First-principles data

sodium lithium molybdenum fluoride NaLi₂MoF₆ (R3̄) by WC → mh* (harmonic average over directions) 8.751 m_e
Al₃Ga₅PSb₇ (Pmm2) by DFT-LDA → mh* (harmonic average over directions) 0.087 m_e
MgV2O6 (P-31m) by DFT (PBEsol) → mh* (harmonic average over directions) 1.322 m_e
orthorhombic iron disulfide, ε_[010] = +1.2%, uniaxial by r2SCAN meta-GGA → mh* (harmonic average over directions) 0.828 m_e, E(ε) − E(0) 2.294 meV/atom, axial stress under uniaxial loading (tensile positive) 4.691 GPa